LiNd2OsO6 in P21/c; r²SCAN+DMFT at 600 K with no U on the anions, paramagnetic, at long wavelengths; n(ω→0) from DMFT: 2.54
monoclinic Ca2O8V3 in #12; HSE06, on the structure from r²SCAN+U, of the electrons alone, at long wavelengths; linear birefringence: 0.389; n: 2.082
monoclinic Cu2SeSnTe3Zn in #8; r²SCAN+rVV10; shear modulus G: 24 GPa; Young modulus: 64 GPa
AgCd2AlS4 in Pmn21, temperature: 600, bands: hse06, carriers: electrons, doping: 19; strained cells' stresses (r²SCAN); input longitudinal modulus for the AMSET calculation: 88 GPa
orthorhombic Au3KSn3 in #59; r²SCAN, from the optical spectrum; plasma frequency of the conduction electrons: 4.26 eV
trigonal NTaTi in #156, pair: Ta Ti; PET-MAD, in a cluster expansion on structures that the potential relaxed and DFT didn't; disordering temperature T_dis (MLIP-CE): 440 K; onset temperature of the fully disordered phase (ML-potential cluster expansion): 480 K; cluster-expansion antisite content at 1000 K based on a machine-learning force field: 50 %; cluster-expansion ordering energy based on a machine-learned interatomic potential: 17 meV atom⁻¹
rhombohedral Ca3O6U in #148; r2SCAN; ΔEf: -3.42 eV per atom; vs expt.: Ca3O6U (phase not stated): formation enthalpy -3305.4 kJ/mol (298.15 K, solution calorimetry)
AgScO2 in P63/mmc, temperature: 300, bands: hse06, carriers: holes, doping: 19; r²SCAN's bands fitted to HSE06's (with spin-orbit coupling); SOC-included HSE06 gap of the input bands: 3.53 eV
SrO2 in I4/mmm; r2SCAN; shear modulus G: 49 GPa; Young modulus: 124 GPa
K4Fe3F12 in R-3m; r²SCAN+U; ΔEf: -2.87 eV per atom
cubic Ca6O8Sn in #225; r2SCAN; phonon thermal conductivity κph in the direction where it is highest, from the Boltzmann equation with r2SCAN at room temperature: 8.66 W m⁻¹ K⁻¹
cubic Ag3Te4Zr in #215; r²SCAN, harmonic; softest optical mode frequency at the Γ point (r2SCAN, negative for an unstable mode): 35 cm-1; largest vibrational wavenumber at the Brillouin-zone centre (r2SCAN, LO shift omitted): 218 cm-1; lowest cell-doubling phonon frequency (r2SCAN, negative if imaginary): 17 cm-1; softest unstable phonon frequency calculated with the r2SCAN functional (negative, or 0 if there is none): 0 cm-1; maximum phonon wavenumber at the r2SCAN level: 218 cm-1; centre of gravity of the r²SCAN vibrational density of states: 103 cm-1